{"compound": "Hf4SeS3Te4", "system": "freestanding sheet, biaxial strain ε∥ = +2%", "method": "DFT (PBE)", "IP [eV]": 4.82}